r²SCAN run on Cu6CoNb2Ti (space group P4mm) finished: volume = 13.2 Å³ per atom
SCAN run on Hf3SrBa2O9 (space group P4/mmm) (remark: doubtful: it includes the strain energy of another functional's geometry) finished: formation energy = -3.76 eV per atom
MACE-MPA-0 (machine-learned potential) run on Al2NiMn (space group P4/mmm) finished: formation energy = -0.48 eV per atom
HSE run on ZnPtSn (space group F-43m) finished: lowest optical phonon at the zone centre (negative if imaginary) = 139.8 cm⁻¹
r²SCAN run on RbGeBiI6 (space group P312) finished: formation energy = -0.87 eV per atom
BEEF-vdW run on CoNi7 (space group R-3m) finished: volume = 11.2 Å³ per atom
r2SCAN+D3(BJ) run on CCl3F3Ge (space group C2/m), on the lattice of CCl3F3Si (remark: doubtful) finished: hole mass (harmonic mean over directions) = 3.474 m_e
GGA-PBEsol run on CuAl2-type iron digermanide finished: lattice constant a = 5.819 Å, lattice constant c = 4.888 Å, density = 8.069 g/cm³, mean distance to the nearest neighbour = 2.491 Å, shortest distance from Ge to its first shell of neighbours = 2.514 Å, longest distance from Ge to its first shell of neighbours = 3.107 Å; vs lab value: a = 5.908, c = 4.957 Å (C16), density 7.7 g/cm³ (tetragonal)
vdW-DF-cx run on Sn2InCuO6 (space group R3), -2% uniaxial strain along [11-20] finished: energy relative to the unstrained cell = 2.618 meV/atom, uniaxial stress, positive in tension = -3.318 GPa
GGA-PBEsol run on LuOH (space group F-43m) finished: electron effective mass = 0.56 electron masses
GFN1-xTB (tight binding) run on NiTi3S6 (space group R-3), +1.6% biaxial strain in the (0001) plane (remark: doubtful: it relaxed to a cell whose proportions differ from the given one's by over 8%) finished: energy relative to the unstrained cell = 3.389 meV/atom, mean in-plane stress, positive in tension = 1.527 GPa
HSE12s run on PtCo2PdGe2 (space group P3m1) finished: density of states within about 0.2 eV of the Fermi level = 0.435 states/eV per atom
WC run on W2RuCo3 (space group R-3m), on the lattice of Nb2RuCo3 finished: magnetic moment = 0.44 μB per atom
HSE run on Co2ZrEr (space group Fm-3m), +1.5% biaxial strain in the (110) plane finished: volume = 18.5 Å³ per atom
MACE-MPA-0 (machine-learned potential) run on In5AlP5Sb (space group Pmm2), -1% uniaxial strain along [100] finished: energy relative to the unstrained cell = 0.621 meV/atom, uniaxial stress, positive in tension = -0.742 GPa
r²SCAN run on SnMgLi2Te4 (space group I-4) finished: calculated smallest direct gap = 1.766 eV